Simulation summary

Q: What does rev-vdW-DF2 give for the reaction Cu(dmap)2* → Cu(dmap)* + dmap* on Al-terminated θ-CuAl2(001) precovered with 2.7 CH3CH(CH2)CH3 per nm² (1.83 nm² cell, dmap: 1-dimethylamino-2-propoxide) (remark: the surface itself rearranges; the layer rearranges into a higher form than its reference, and a lower one may exist; the search may have missed a lower arrangement of the layer)?
A: The Cu-O distance in the transition state (breaking bond) is 2.57 Å, the magnitude of the transition state's imaginary frequency (rigid slab) is 27 cm-1, the net Bader charge on the adsorbate in the transition state is -2.05 e and the zero-point correction to the forward barrier is 0.00 eV.

Task: estimate the r2SCAN on HSE06 geometries result for a defect pair of C on the O site and F on the O site (C_O–F_O) in ferroelectric orthorhombic hafnium oxide (charge +2, spin 1/2, on the O site with 3 Hf at a mean 2.10 Å and the O site with 3 Hf at a mean 2.10 Å, about C1 symmetry, nucleus: Hf with 6 O at 2.09 to 2.30 Å and 1 C at 2.23 Å, 2.23 Å from the atom with the most spin) (remark: the electron may be partly the host's own).
Answer: net spin on the atom (in its Voronoi cell) 0.042 electrons

Q: What does transition-state theory with Eckart tunneling on r2SCAN-D4//ωB97X-D3(BJ) give for the gas-phase protolysis MoCp2Cl2 + HI → MoCpCl2I + CpH (remark: the same calculation in ωB97M-V missed its lab check on rates; needs a change of spin, so may be far slower)?
A: The log10 of the rate constant in cm³ molecule⁻¹ s⁻¹ (100 °C, triplet path, high-pressure limit) is -29.5, the log10 of the rate constant in cm³ molecule⁻¹ s⁻¹ (200 °C, triplet path, high-pressure limit) is -26.1, the log10 of the rate constant in cm³ molecule⁻¹ s⁻¹ (300 °C, triplet path, high-pressure limit) is -23.8 and the log10 of the rate constant in cm³ molecule⁻¹ s⁻¹ (400 °C, triplet path, high-pressure limit) is -22.2.

Q: What does LC-ωPBE-D3(BJ)/SMD//B3LYP-D4 give for the aqueous cleavage of the Si-O bond of Si(OH)F2-OH by HF2⁻ with NH4⁺ (extra explicit H2O: 3, etchant: 1 mol/L, preassociated, mechanism: associative) (remark: this method missed its lab check; in ωB97M-V/SMD it lies below a neighboring minimum, so is no barrier from that side)?
A: The Gibbs energy of the second transition state relative to the separated reactants (H transfer, 25 °C) is 5.1 kJ/mol.

Task: estimate the r2SCAN+rVV10 on rescaled r2SCAN geometries result for interstitial Br in Ru2Al3 [I4/mmm] (most stable site, Br next to 2 Al and 4 Ru, host Al displaced off the lattice sites, Br taken from Br2 gas) (remark: not checked against measurements; the small cell strains the interstitial, raising its energy).
Answer: solution energy (without zero-point energy) 6.14 eV and solution energy (with zero-point energy from r2SCAN) 6.18 eV

Q: What does r2SCAN+rVV10 give for Y,P-codoped polar orthorhombic HfO2 (Pca2₁) with 6.25% Y and 6.25% P on the cation sites (zero stress, one Hf28Y2P2O64 special quasirandom structure (SQS)) (remark: not checked against measurements)?
A: The lattice constant a is 5.269 Å, the lattice constant b is 5.059 Å and the lattice constant c is 5.089 Å.

Task: estimate the optB88-vdW//rev-vdW-DF2 result for HCHO adsorbed on PF3-precovered Rh(111) with 3.0 PF3 per nm² (supercell area of 1.01 nm²) (remark: the same calculation in rev-vdW-DF2 missed its lab check on clean surfaces).
Answer: adsorption energy (negative if bound) -1.16 eV and change in adsorption energy from the clean surface (positive if weaker) -0.05 eV

Task: estimate the DFT-PBEsol result for cobalt (Co) [Fm-3m] (under uniaxial tension along [100], all other stress components relaxed).
Answer: strain energy (at 1% tensile strain) 0.7 meV/atom, strain energy (at 2.5% tensile strain) 4.2 meV/atom, strain energy (at 5% tensile strain) 16.2 meV/atom, strain energy (at 7.5% tensile strain) 35.3 meV/atom, strain energy (at 10% tensile strain) 61.4 meV/atom and strain energy (at 12.5% tensile strain) 95.0 meV/atom

Task: estimate the DFT-r2SCAN result for an O atom (bonded to 1 Ga and 3 Zn at 1.90 to 2.30 Å) (the lower in coupling of 2 such) in a-Ga-Zn-O (cation ratio Ga:Zn = 1:2) (no defects, quench #5) (remark: such values missed their lab check; a learned potential made the glass).
Answer: quadrupole coupling C_Q of ¹⁷O 2.40 MHz and field-gradient asymmetry η 0.72

Task: estimate the B3LYP-D4/C-PCM result for the intermediate in the aqueous cleavage of the Si-B bond of SiH2(OH)-BH3⁻ (a cluster model of boron-doped silicon) by NH2O⁻ (3 further explicit waters, etchant at 1 mol/L, direct path with no adduct; at this point: with the bond whole) (remark: continuum solvation is poor at so high a charge).
Answer: Si-B distance (bond to the leaving group) 2.466 Å

Task: estimate the DFT-r2SCAN result for AlAs (F-43m) with Be replacing 3.12% of the Al atoms (6.8×10²⁰ cm⁻³) (periodically repeated neutral dopants, lattice constants fixed at the undoped r2SCAN values, no SOC) (remark: not checked against measurements).
Answer: Fermi level below the valence band edge (undoped host with as many holes in rigid bands) 0.144 eV and density of states at the Fermi level (undoped host with as many holes in rigid bands) 7e+21 per eV per cm³

Task: estimate the r2SCAN ΔSCF result for a defect pair of an As antisite on the Ga site and Si on the Ga site (As_Ga–Si_Ga) in ZB gallium arsenide (charge +1, atom: Ga with 4 As at 2.43 to 2.49 Å, 4.0 Å from the defect) (remark: such values missed their lab check, which had only other elements; one k-point can split like atoms by about 0.3 eV).
Answer: core-level Ga 2p binding-energy shift (relative to the perfect crystal) 0.34 eV, initial-state part of the Ga 2p shift (relative to the perfect crystal) 0.36 eV and final-state (screening) part of the Ga 2p shift (relative to the perfect crystal) -0.02 eV